Computed values

Formula; Space group; System; Method; Remark; Result
CaIr3Si7; R-3c; r2SCAN structure; PBEsol + Boltzmann transport with a constant mean free path; the same calculation in r2SCAN missed its lab check; "ordinary low-field Hall coefficient RH for B ∥ a at 295 K (negative for electrons) 2.62 ×10⁻¹⁰ m³/C; low-field ordinary Hall coeff. (295 K, B ∥ c, n-type negative) 7.37 ×10⁻¹⁰ m³/C; ordinary Hall effect (OHE) coefficient averaged over orientations at 295 K (weak field, negative for electrons) 4.21 ×10⁻¹⁰ m³/C"
D023-ZrGa3; -; at the r2SCAN equilibrium geometry; r2SCAN + Boltzmann transport with a constant mean free path; "this method missed its lab check; so anisotropic that a polycrystal's value can lie far from the mean"; "ordinary low-field Hall coefficient RH for B ∥ a at 295 K (negative for electrons) -1.40 ×10⁻¹⁰ m³/C; low-field ordinary Hall coeff. (295 K, B ∥ c, n-type negative) -0.684 ×10⁻¹⁰ m³/C; ordinary Hall effect (OHE) coefficient averaged over orientations at 295 K (weak field, negative for electrons) -1.16 ×10⁻¹⁰ m³/C"
D022 niobium trialuminide; -; -; r2SCAN + Boltzmann transport with electron-phonon scattering; "this method missed its lab check on Hall coefficients for a constant mean free path; the functionals disagree on the Hall coefficient's sign"; "ordinary low-field Hall coefficient RH for B ∥ a at 295 K (negative for electrons) -59.5 ×10⁻¹⁰ m³/C; low-field ordinary Hall coeff. (295 K, B ∥ c, n-type negative) 110 ×10⁻¹⁰ m³/C; ordinary Hall effect (OHE) coefficient averaged over orientations at 295 K (weak field, negative for electrons) -2.99 ×10⁻¹⁰ m³/C"
Ba3Al5 intermetallic; P63/mmc, hexagonal; at the r2SCAN equilibrium geometry; r2SCAN + spin-orbit coupling + Boltzmann transport with a constant mean free path; "the same calculation in r2SCAN missed its lab check; the mean Hall coefficient's sign depends on the scattering that is assumed"; "ordinary low-field Hall coefficient RH for B ∥ a at 295 K (negative for electrons) 5.30 ×10⁻¹⁰ m³/C; low-field ordinary Hall coeff. (295 K, B ∥ c, n-type negative) -1.45 ×10⁻¹⁰ m³/C; ordinary Hall effect (OHE) coefficient averaged over orientations at 295 K (weak field, negative for electrons) 3.05 ×10⁻¹⁰ m³/C"
yttrium osmium boride (YOsB4); Pbam, orthorhombic; r2SCAN-relaxed structure, c < a < b; HSE06 + Boltzmann transport with a constant mean free path; the same calculation in r2SCAN missed its lab check; "ordinary low-field Hall coefficient RH for B ∥ a at 295 K (negative for electrons) -8.30 ×10⁻¹⁰ m³/C; ordinary low-field Hall coefficient RH for B ∥ b at 295 K (negative for electrons) -10.1 ×10⁻¹⁰ m³/C; low-field ordinary Hall coeff. (295 K, B ∥ c, n-type negative) -10.5 ×10⁻¹⁰ m³/C; ordinary Hall effect (OHE) coefficient averaged over orientations at 295 K (weak field, negative for electrons) -9.65 ×10⁻¹⁰ m³/C"
Y2Pt intermetallic; Pnma, orthorhombic; r2SCAN-relaxed structure, b < a < c; r2SCAN + spin-orbit coupling + Boltzmann transport with a constant mean free path; "the same calculation in r2SCAN missed its lab check; so anisotropic that a polycrystal's value can lie far from the mean"; "ordinary low-field Hall coefficient RH for B ∥ a at 295 K (negative for electrons) -0.417 ×10⁻¹⁰ m³/C; ordinary low-field Hall coefficient RH for B ∥ b at 295 K (negative for electrons) -1.42 ×10⁻¹⁰ m³/C; low-field ordinary Hall coeff. (295 K, B ∥ c, n-type negative) 4.05 ×10⁻¹⁰ m³/C; ordinary Hall effect (OHE) coefficient averaged over orientations at 295 K (weak field, negative for electrons) 0.737 ×10⁻¹⁰ m³/C"
cubic Laves phase HfNi2; -; at the r2SCAN equilibrium geometry; r2SCAN + spin-orbit coupling + Boltzmann transport with a constant mean free path; "the same calculation in r2SCAN missed its lab check; the mean Hall coefficient's sign depends on the scattering that is assumed"; ordinary Hall coefficient for ωcτ ≪ 1 at 295 K (RH < 0 for electrons) 2.69 ×10⁻¹⁰ m³/C
C15 ZrW2; -; at the r2SCAN equilibrium geometry; PBEsol + Boltzmann transport with a constant relaxation time; "the same calculation in r2SCAN missed its lab check on Hall coefficients for a constant mean free path; the mean Hall coefficient's sign depends on the scattering that is assumed"; ordinary Hall coefficient for ωcτ ≪ 1 at 295 K (RH < 0 for electrons) 1.16 ×10⁻¹⁰ m³/C
Lu3Pd4 intermetallic; R-3, rhombohedral; at the r2SCAN equilibrium geometry; LAK + Boltzmann transport with a constant mean free path; "the same calculation in r2SCAN missed its lab check; the mean Hall coefficient's sign depends on the scattering that is assumed"; "ordinary low-field Hall coefficient RH for B ∥ a at 295 K (negative for electrons) 2.45 ×10⁻¹⁰ m³/C; low-field ordinary Hall coeff. (295 K, B ∥ c, n-type negative) 0.656 ×10⁻¹⁰ m³/C; ordinary Hall effect (OHE) coefficient averaged over orientations at 295 K (weak field, negative for electrons) 1.85 ×10⁻¹⁰ m³/C"
V3S; I-42m; r2SCAN structure; HSE06 + Boltzmann transport with a constant relaxation time; the same calculation in r2SCAN missed its lab check on Hall coefficients for a constant mean free path; "ordinary low-field Hall coefficient RH for B ∥ a at 295 K (negative for electrons) -7.74 ×10⁻¹⁰ m³/C; low-field ordinary Hall coeff. (295 K, B ∥ c, n-type negative) 2.27 ×10⁻¹⁰ m³/C; ordinary Hall effect (OHE) coefficient averaged over orientations at 295 K (weak field, negative for electrons) -4.40 ×10⁻¹⁰ m³/C"
C40 vanadium disilicide; -; -; r2SCAN + Boltzmann transport with electron-phonon scattering; this method missed its lab check on Hall coefficients for a constant mean free path; "ordinary low-field Hall coefficient RH for B ∥ a at 295 K (negative for electrons) -3.46 ×10⁻¹⁰ m³/C; low-field ordinary Hall coeff. (295 K, B ∥ c, n-type negative) 2.12 ×10⁻¹⁰ m³/C; ordinary Hall effect (OHE) coefficient averaged over orientations at 295 K (weak field, negative for electrons) -1.60 ×10⁻¹⁰ m³/C; 295 K Hall mobility calculated from directional means (phonon scattering only) 3.1 cm²/Vs"
CaPdAl; Pbcm; r2SCAN structure, axes c < a < b; PBEsol + Boltzmann transport with a constant relaxation time; "the same calculation in r2SCAN missed its lab check on Hall coefficients for a constant mean free path; so anisotropic that a polycrystal's value can lie far from the mean"; "ordinary low-field Hall coefficient RH for B ∥ a at 295 K (negative for electrons) -0.081 ×10⁻¹⁰ m³/C; ordinary low-field Hall coefficient RH for B ∥ b at 295 K (negative for electrons) -6.65 ×10⁻¹⁰ m³/C; low-field ordinary Hall coeff. (295 K, B ∥ c, n-type negative) -6.82 ×10⁻¹⁰ m³/C; ordinary Hall effect (OHE) coefficient averaged over orientations at 295 K (weak field, negative for electrons) -4.52 ×10⁻¹⁰ m³/C"